compound, system, theory, remark, result
glassy SiO_x at x = 1.5 (Si44O66 structural model), "reaction Si-O + HF → Si-F + H-O of one molecule with one Si-O bond, at one 1.64 Å bond picked as typical, with the attacked Si bonded to 4 O, and the leaving O to 2 Si at an angle of 124° to the bond", transition-state theory on r2SCAN+rVV10, not checked against measurements; the glass is a bond-switching model; the highest of 2 saddles; no tunnelling or back reaction, "log10 of the prefactor in s⁻¹ (including the zero-point term, 900 °C) 12.2"
non-crystalline As2Se3, "reaction As-Se + H2O → As-OH + H-Se of one molecule with one As-Se bond, at one 2.4 Å bond picked as typical, with the attacked As bonded to 3 Se, and the leaving Se to 1 Se and 1 As at an angle of 97° to the bond", transition-state theory on r2SCAN+rVV10, not checked against measurements; a learned potential made the glass; no tunnelling or back reaction, "log10 of the prefactor in s⁻¹ (including the zero-point term, 25 °C) 14.0; log10 of the rate constant in s⁻¹ (once the molecule is beside the bond, 400 °C) -0.4; log10 of the rate per bond in s⁻¹ (in equilibrium with the gas at 1 bar, 400 °C) -3.5; log10 of the prefactor in s⁻¹ (including the zero-point term, 400 °C) 12.7; log10 of the rate constant in s⁻¹ (once the molecule is beside the bond, 900 °C) 4.7; log10 of the rate per bond in s⁻¹ (in equilibrium with the gas at 1 bar, 900 °C) 0.4"
H-free amorphous silicon oxycarbide with 9 at.% C (Si42C10O64 model), "reaction Si-C + H2O → Si-OH + H-C of one molecule with one Si-C bond, at one 1.94 Å bond picked for a low transition state, with the attacked Si bonded to 3 O and 1 C, and the leaving C to 4 Si at angles of 106°, 110° and 114° to the bond", transition-state theory on r2SCAN+rVV10, not checked against measurements; the glass is a bond-switching model; no tunnelling or back reaction, "log10 of the prefactor in s⁻¹ (including the zero-point term, 25 °C) 12.0; log10 of the rate constant in s⁻¹ (once the molecule is beside the bond, 400 °C) 4.1; log10 of the rate per bond in s⁻¹ (in equilibrium with the gas at 1 bar, 400 °C) 1.1; log10 of the prefactor in s⁻¹ (including the zero-point term, 400 °C) 11.7; log10 of the rate constant in s⁻¹ (once the molecule is beside the bond, 900 °C) 7.2; log10 of the rate per bond in s⁻¹ (in equilibrium with the gas at 1 bar, 900 °C) 2.8"
non-crystalline Si2N2O, "reaction Si-N + H2O → Si-OH + H-N of one molecule with one Si-N bond, at one 1.79 Å bond picked for a low transition state, with the attacked Si bonded to 4 N, and the leaving N to 3 Si at angles of 93° and 156° to the bond", transition-state theory on r2SCAN+rVV10, not checked against measurements; a learned potential made the glass; no tunnelling or back reaction, "log10 of the prefactor in s⁻¹ (including the zero-point term, 25 °C) 14.0; log10 of the rate constant in s⁻¹ (once the molecule is beside the bond, 400 °C) 9.9; log10 of the rate per bond in s⁻¹ (in equilibrium with the gas at 1 bar, 400 °C) 5.2; log10 of the prefactor in s⁻¹ (including the zero-point term, 400 °C) 13.0; log10 of the rate constant in s⁻¹ (once the molecule is beside the bond, 900 °C) 10.9; log10 of the rate per bond in s⁻¹ (in equilibrium with the gas at 1 bar, 900 °C) 5.1"
amorphous SiOCN with 11% H (modelled as Si40O40N18C10H14), "reaction Si-C + H2 → Si-H + H-C of one molecule with one Si-C bond, at one 1.83 Å bond picked as typical, with the attacked Si bonded to 1 O, 1 N and 2 C, and the leaving C to 4 Si at angles of 105°, 107° and 117° to the bond", transition-state theory on r2SCAN+rVV10, not checked against measurements; the glass is a bond-switching model; other bonds change too; no tunnelling or back reaction, "log10 of the prefactor in s⁻¹ (including the zero-point term, 900 °C) 9.1"
hydrogenated amorphous SiC with 42 atomic percent hydrogen (simulated as Si40C44H60), "reaction Si-Si + HCl → Si-Cl + H-Si of one molecule with one Si-Si bond, at one 2.4 Å bond picked as typical, with the attacked Si bonded to 1 H, 1 C and 2 Si, and the leaving Si to 3 C and 1 Si at angles of 89°, 111° and 119° to the bond", transition-state theory on r2SCAN+rVV10, not checked against measurements; the glass is a bond-switching model; other bonds change too; the highest of 2 saddles; no tunnelling or back reaction, "log10 of the prefactor in s⁻¹ (including the zero-point term, 900 °C) 12.3"
non-crystalline HfSiO4, "reaction Hf-O + NH3 → Hf-NH2 + H-O of one molecule with one Hf-O bond, at one 2.07 Å bond picked as typical, with the attacked Hf bonded to 6 O, and the leaving O to 1 Si and 2 Hf at angles of 100° and 141° to the bond", transition-state theory on r2SCAN+rVV10, not checked against measurements; a learned potential made the glass; the attacked bond doesn't fully break; no tunnelling or back reaction, "log10 of the prefactor in s⁻¹ (including the zero-point term, 25 °C) 15.0; log10 of the prefactor in s⁻¹ (including the zero-point term, 400 °C) 13.8; log10 of the prefactor in s⁻¹ (including the zero-point term, 900 °C) 13.5"
non-crystalline Si4O5N2, "reaction Si-O + HF → Si-F + H-O of one molecule with one Si-O bond, at one 1.61 Å bond picked as typical, with the attacked Si bonded to 2 O and 2 N, and the leaving O to 2 Si at an angle of 167° to the bond", transition-state theory on r2SCAN+rVV10, not checked against measurements; a learned potential made the glass; other bonds change too; a higher saddle may lie on the way; no tunnelling or back reaction, "log10 of the prefactor in s⁻¹ (including the zero-point term, 900 °C) 12.4"
Si44N62H26 model of a-SiN:H with 20% hydrogen content, "reaction Si-N + NH3 → Si-NH2 + H-N of one molecule with one Si-N bond, at one 1.72 Å bond picked as typical, with the attacked Si bonded to 4 N, and the leaving N to 3 Si at angles of 123° and 147° to the bond", transition-state theory on r2SCAN+rVV10, not checked against measurements; the glass is a bond-switching model; other bonds change too; the attacked bond doesn't fully break; no tunnelling or back reaction, "log10 of the prefactor in s⁻¹ (including the zero-point term, 900 °C) 12.3"
porous organosilicate glass (SiCOH) with two methyl groups to three Si (modelled as Si27C18O45H54), "reaction Si-O + HCl → Si-Cl + H-O of one molecule with one Si-O bond, at one 1.61 Å bond picked as typical, with the attacked Si bonded to 4 O, and the leaving O to 2 Si at an angle of 149° to the bond", transition-state theory on r2SCAN+rVV10, "not checked against measurements; the glass is a bond-switching model; rough, as the saddle's unstable mode wasn't resolved; no tunnelling or back reaction", "log10 of the prefactor in s⁻¹ (including the zero-point term, 25 °C) 10.7; log10 of the rate constant in s⁻¹ (once the molecule is beside the bond, 400 °C) -2.0; log10 of the rate per bond in s⁻¹ (in equilibrium with the gas at 1 bar, 400 °C) -5.8; log10 of the prefactor in s⁻¹ (including the zero-point term, 400 °C) 11.0; log10 of the rate constant in s⁻¹ (once the molecule is beside the bond, 900 °C) 3.6; log10 of the rate per bond in s⁻¹ (in equilibrium with the gas at 1 bar, 900 °C) -1.1"
"hydrogenated amorphous silicon carbonitride (a-SiCN:H, 39 at.% H, Si36N22C28H54 cell)", "reaction Si-H + H2 → Si-H + H2 of one molecule with one Si-H bond, at one 1.46 Å bond picked for a low product, with the attacked Si bonded to 1 H and 3 N, and the leaving H to 1 Si", transition-state theory on r2SCAN+rVV10, not checked against measurements; the glass is a bond-switching model; other bonds change too; no tunnelling or back reaction, "log10 of the prefactor in s⁻¹ (including the zero-point term, 25 °C) 11.7; log10 of the rate constant in s⁻¹ (once the molecule is beside the bond, 400 °C) -11.0; log10 of the rate per bond in s⁻¹ (in equilibrium with the gas at 1 bar, 400 °C) -15.8; log10 of the prefactor in s⁻¹ (including the zero-point term, 400 °C) 11.4; log10 of the rate constant in s⁻¹ (once the molecule is beside the bond, 900 °C) -1.7; log10 of the rate per bond in s⁻¹ (in equilibrium with the gas at 1 bar, 900 °C) -6.2"
amorphous phosphosilicate with a 1:8 phosphorus-to-silicon atom ratio (represented by Si32P4O74), "reaction Si-O + NH3 → Si-NH2 + H-O of one molecule with one Si-O bond, at one 1.61 Å bond picked as typical, with the attacked Si bonded to 4 O, and the leaving O to 2 Si at an angle of 156° to the bond", transition-state theory on r2SCAN+rVV10, "not checked against measurements; the glass is a bond-switching model; rough, as the saddle's unstable mode wasn't resolved; the attacked bond doesn't fully break; a higher saddle may lie on the way; no tunnelling or back reaction", "log10 of the prefactor in s⁻¹ (including the zero-point term, 900 °C) 11.7"
amorphous GeO2, "reaction Ge-O + H2O → Ge-OH + H-O of one molecule with one Ge-O bond, at one 1.75 Å bond picked for a low transition state, with the attacked Ge bonded to 4 O, and the leaving O to 2 Ge at an angle of 126° to the bond", transition-state theory on r2SCAN+rVV10, not checked against measurements; a learned potential made the glass; no tunnelling or back reaction, "log10 of the prefactor in s⁻¹ (including the zero-point term, 900 °C) 13.2"
F-doped silicon oxide (SiOF) with 7 at.% F (amorphous Si36F8O68 model), "reaction Si-F + HF → Si-F + HF of one molecule with one Si-F bond, at one 1.59 Å bond picked as typical, with the attacked Si bonded to 1 F and 3 O, and the leaving F to 1 Si", transition-state theory on r2SCAN+rVV10, not checked against measurements; the glass is a bond-switching model; no tunnelling or back reaction, "log10 of the prefactor in s⁻¹ (including the zero-point term, 900 °C) 11.6"
a-SiO2 with OH:Si = 1:6 (Si36O75H6 cell), "reaction Si-O + HCl → Si-Cl + H-O of one molecule with one Si-O bond, at one 1.59 Å bond picked as typical, with the attacked Si bonded to 4 O, and the leaving O to 2 Si at an angle of 172° to the bond", transition-state theory on r2SCAN+rVV10, not checked against measurements; the glass is a bond-switching model; the attacked bond doesn't fully break; no tunnelling or back reaction, "log10 of the prefactor in s⁻¹ (including the zero-point term, 25 °C) 11.3; log10 of the rate constant in s⁻¹ (once the molecule is beside the bond, 400 °C) 1.1; log10 of the rate per bond in s⁻¹ (in equilibrium with the gas at 1 bar, 400 °C) -7.4; log10 of the prefactor in s⁻¹ (including the zero-point term, 400 °C) 11.8; log10 of the rate constant in s⁻¹ (once the molecule is beside the bond, 900 °C) 5.8; log10 of the rate per bond in s⁻¹ (in equilibrium with the gas at 1 bar, 900 °C) -2.0"
non-crystalline SiO2, "reaction Si-O + H2O → Si-OH + H-O of one molecule with one Si-O bond, at one 1.62 Å bond picked as typical, with the attacked Si bonded to 4 O, and the leaving O to 2 Si at an angle of 128° to the bond", transition-state theory on r2SCAN+rVV10, not checked against measurements; a learned potential made the glass; no tunnelling or back reaction, "log10 of the prefactor in s⁻¹ (including the zero-point term, 900 °C) 12.3"